Task: estimate the v2-sregTM result for a neutral Al monovacancy (V_Al) (next to 10 Al and 1 Ru) in RuNiAl₁₂ (Amm2, #38) (42-atom supercell).
Answer: N(E) within ~0.4 eV of E_F 0.374 states/eV per atom

Task: estimate the r²SCAN result for a neutral interstitial O atom (Oᵢ) in Y₂Zn₅Si (P2₁/m, #11) (32-atom supercell).
Answer: N(E) within ~0.4 eV of E_F 0.316 states/eV per atom

Task: estimate the GGA-PBEsol result for the (100) surface plane of Cu₂SiS₃ (Imm2, #44) (10.9 Å thin film).
Answer: electron affinity (EA) 4.77 eV

Q: What does HSE give for a neutral O vacancy (next to 2 Nb and 1 Zr) in ZrNbNO3 (P21) (24-atom cell)?
A: The average outward movement of the atoms coordinating the defect site is 0.021 Å and the maximum displacement of a host atom from its unrelaxed position is 0.110 Å.

Task: estimate the HSE result for the (001) surface of TeSe (P212121) (16.8 Å film).
Answer: calculated bandgap energy 0.98 eV
When bulk Se0.5Te0.5 (alloy, P3121) is measured, the optical gap is 0.75 eV (approximate, nominal composition, optical absorption).

Q: What does r²SCAN give for As replacing Sn (As_Sn) in Pt₂Zn₃Sn₂ (P6₃/mmc, #194) (substitution level 1/12)?
A: The substitution energy E_sub is 0.50 eV.

Task: estimate the GGA-PBEsol result for the (10-10) surface of SrMg2Ag2Sn2 (R-3m) (6.8 Å film).
Answer: surface energy σ 0.99 J m-2

Task: estimate the HSE result for Co8Li3ZnGe4 (I4/mmm) (remark: doubtful: it includes the strain energy of another functional's geometry).
Answer: ΔH_mix relative to Co₂ZnGe (P4/mmm) and Co₂LiGe (P4/mmm) -36.00 meV atom⁻¹

Task: estimate the vdW-DF3-opt2 result for the (101) surface plane of Hf₅CuZn₄ (P4/mmm, #123) (9.5 Å thin film).
Answer: workfunction 4.30 eV

Q: What does r²SCAN+SOC give for La₂Ir₂Al₃ (C2/m, #12)?
A: The mean atomic volume is 21.0 Å³ per atom.

Q: What does r²SCAN give for a neutral W-on-Mn antisite defect (W_Mn) in WMn₂ (Fd3̄m, #227) (24-atom supercell)?
A: The N(E) within ~0.4 eV of E_F is 1.169 states/eV per atom.

Task: estimate the r²SCAN result for Ta₆C₅ (C2/m, #12).
Answer: mean atomic volume 12.0 Å³ per atom

Task: estimate the GGA-PBEsol result for a neutral Ba vacancy in BaMg2As2O8 (R-3) (52-atom cell, from the pure elements).
Answer: energy of formation 10.82 eV

Q: What does r²SCAN+rVV10 give for the (101̄0) surface plane of BaMnP₂Se₈ (P3̄, #147) (5.3 Å thin film) (remark: doubtful)?
A: The net spin moment is 0.33 μ_B/atom.

Task: estimate the r²SCAN+D3(BJ) result for Al replacing W (Al_W) (next to 6 Se) in NbW₃S₂Se₆ (Imm2, #44) (substitution level 1/6).
Answer: substitution energy E_sub 2.60 eV

Q: What does HSE give for the (100) surface plane of SrTeF₆ (C2/m, #12) (4.5 Å thin film)?
A: The calculated minimum direct energy gap is 5.070 eV.

Q: What does r²SCAN give for the (110) surface plane of V₂RhPd₂ (I4/mmm, #139) (5.7 Å thin film)?
A: The average nearest-neighbor distance ⟨d_NN⟩ is 2.552 Å, the film thickness measured between the outermost atomic centers is 3.989 Å and the minimum interatomic distance is 2.467 Å.

Task: estimate the r²SCAN+D3(BJ)-ATM result for the (11-20) surface of HfZrCu6 (R-3) (3.7 Å film).
Answer: calculated bandgap energy 0.00 eV

Task: estimate the GGA-PBEsol result for MnNiZnCd₅ (Amm2, #38).
Answer: average distance between Cd and its 12 nearest neighbours 2.933 Å

Task: estimate the r²SCAN+D3(BJ) result for As substituting for S in CsCu3S2 (P-3m1) (1 in 12) (remark: doubtful: the moment doesn't fit the electron count, so bands are partly filled on this k-mesh).
Answer: total spin magnetic moment of the cell 0.556 Bohr magnetons and highest spin moment of any atom 0.081 Bohr magnetons

Q: What does r²SCAN give for Sc replacing Ga (Sc_Ga) in GaN (substitution level 1/18)?
A: The a is 3.207 Å, the cell length c is 5.207 Å, the mean dopant–neighbour distance over the 4 closest atoms is 2.067 Å and the ΔV/V (per-atom volumes) is 1.441 %.

Q: What does r²SCAN give for Zr₂Sc₄CoBi₂ (Amm2, #38)?
A: The mean atomic volume is 22.2 Å³ per atom.

Task: estimate the r²SCAN+D3(BJ) result for a neutral Ta monovacancy (V_Ta) in TaSe₂H (R3m, #160) (28-atom supercell) (remark: doubtful).
Answer: total spin magnetic moment of the cell 0.037 Bohr magnetons and highest spin moment of any atom 0.306 Bohr magnetons

Task: estimate the r²SCAN result for Rh₅CoAl₄ (P4/mmm, #123) (remark: without LO-TO splitting).
Answer: highest optical phonon frequency at Γ 414 cm-1

Task: estimate the r²SCAN+D3(BJ)-ATM result for the (110) surface plane of VNbO₄ (C2/c, #15) (8.8 Å thin film).
Answer: surface energy σ 1.41 J m-2

Task: estimate the r²SCAN result for In substituting for Sn in Mg4Au2Sn (R-3m) (1 in 4).
Answer: substitution energy E_sub -0.07 eV

Task: estimate the HSE result for V2ZrCrN4 (Pmmm).
Answer: bulk modulus 265 GPa

Q: What does PBEsol+DMFT give for the (101) surface of SrFe2P2 (I4/mmm) (3.6 Å film)?
A: The calculated bandgap energy is 0.00 eV.
Experiment gives bulk SrFe2P2 (I4/mmm) a band gap of 0 eV (a metal, no gap).

Q: What does GGA-PBEsol give for TiVO₄ (C2/m, #12)?
A: The Θ_D (elastic) is 594.1 K.

Task: estimate the DFT-LDA result for the (010) surface of KNaTl2O2 (Cm) (7.1 Å film).
Answer: electron affinity (EA) 2.60 eV

Q: What does HSE06+D3(BJ) give for Hf3TiSe8 (P-3m1)?
A: The calculated bandgap energy is 0.76 eV.

Task: estimate the HSE result for CaLaZn (I4mm).
Answer: calculated bandgap energy 0.00 eV